First-principles data

HSE06 on r2SCAN geometries predicts that an O atom (neighbours Ga at 1.82 Å (which has 3 O), Zn at 1.92 Å (4 O), Ga at 1.95 Å (5 O); 2.71 Å from the defect) at interstitial H (charge -1; as H on metal; nearest metals Ga at 1.6 Å, Zn at 1.8 Å, Ga at 3.0 Å, Zn at 3.2 Å and Ga at 3.3 Å) in a-InGaZnO4 at a low density of 5.24 g/cm³ (remark: such values missed their lab check; a learned potential made the glass; usually not the lowest form at this charge) has a C_Q(¹⁷O) of 5.67 MHz and an EFG tensor asymmetry of 0.54. transition-state theory on optB88-vdW//r2SCAN+rVV10 (no better than guessing on published processes) gives the initial uptake of MoCl5 after the inhibitor ethanol (100 Pa; a layer with a one-molecule gap in each cell wherever it stays) on bare Mo(110) versus amorphous Si3N4 with 4.3 NH2 and 4.3 NH per nm² (precursor at 10 Pa) (remark: r2SCAN+rVV10 missed its lab check on sticking probabilities; first steps on ideal surfaces, not a film's selectivity; one patch of a glass that a learned potential made; the slab has a lower form; this approach missed its lab check on selectivity; uptake on Mo(110) is rough; uptake on Si3N4 is rough) a log10(R_Mo(110)/R_Si3N4) for uptake at 250 °C of 0.0, a log10(R_Mo(110)/R_Si3N4) for uptake at 400 °C of 0.0 and a log10(R_Mo(110)/R_Si3N4) for uptake at 550 °C of 0.4. r2SCAN+rVV10 predicts that the reaction Se-Se + HF → Se-F + H-Se of one molecule with one Se-Se bond in amorphous GeSe2 (at one 2.31 Å bond picked as typical, with the attacked Se bonded to 1 Se and 1 Ge, and the leaving Se to 1 Se and 1 Ge at an angle of 100° to the bond) (remark: a learned potential made the glass; the attacked bond doesn't fully break) has a ΔZPE‡ relative to the separated gas molecule and glass host of -0.04 eV and a zero-point contribution to the energy of reaction (referenced to the isolated molecule and pristine glass) of -0.03 eV. PBE0-D3(BJ)//ωB97X-D3(BJ) predicts that the gas-phase ligand exchange RuOF4 + SiH3N(CH3)2 → RuO(N(CH3)2)F3 + SiH3F (remark: not checked against measurements) has a ΔH_rxn at 298 K of -184.4 kJ mol⁻¹. ωB97M-V//ωB97X-D3(BJ) gives the gas-phase fragmentation of AuCl(CO)⁺ to Cl⁺ and neutral Au(CO) (remark: not checked against measurements) an E_diss at 0 K of 7.34 eV. LAK on r2SCAN geometries predicts that an O atom (bonded to 4 In; 3.00 Å from the defect) at interstitial H (charge -1; as H on metal; nearest metals Zn at 1.7 Å, In at 1.8 Å, Zn at 3.0 Å, In at 3.2 Å and In at 3.3 Å) in amorphous ternary oxide containing indium and zinc in a mole ratio of 2 to 1 (remark: such values missed their lab check; a learned potential made the glass; usually not the lowest form at this charge) has a C_Q(¹⁷O) of -2.63 MHz. transition-state theory on rev-vdW-DF2//r2SCAN+rVV10 predicts that bis(ethylcyclopentadienyl)ruthenium adsorbed on a full inhibitor layer of chlorotrimethylsilane (bound by SiMe3Cl → SiC3H9* + Cl*; 2.2 per nm²) on TiN(100) (clean surface) (10 Pa gas pressure, 1.78 nm² cell) (remark: not checked against measurements; with estimated vibrations) has a common logarithm of the fraction of sites occupied by the intact molecule at equilibrium at 250 °C, disregarding reactions of -8.4. HSE06 on r2SCAN+rVV10 geometries predicts that a free-standing (001) slab of monoclinic (P21/c) Hf0.5Zr0.5O2 with 8 cation layers (hafnium planes alternating with zirconium planes, each surface having 2 oxygen atom(s) per 27 Å² cell replaced with 2 fluorine atoms apiece) (remark: not checked against measurements; the k-mesh can miss a band edge) has an electron affinity from the bulk band edge for the surface with the higher vacuum level of 4.91 eV and an electron affinity χ of the lower-E_vac face, referenced to the bulk conduction band minimum of 4.80 eV.